Within r2SCAN, yttrium germanide (YGe3) (space group Cmcm) (-2% [010] uniaxial strain) (remark: without LO-TO splitting) is found to have a top zone-centre optical mode of 267 cm⁻¹. Within HSE06, ordered Cu2ZrSe1.5S1.5 (space group Cm) is found to have a formation energy from the elements of -0.98 eV/atom. Within DD-RSH-CAM+SOC, Sc2O2Se (space group P-3m1) is found to have a computed energy band gap of 2.46 eV. Within PBEsol, calcium ruthenium iridium arsenide (CaRuIrAs2) (space group I-4m2) is found to have a lowest q = 0 optical phonon frequency ν_opt (minus sign if imaginary) of 108.2 cm⁻¹.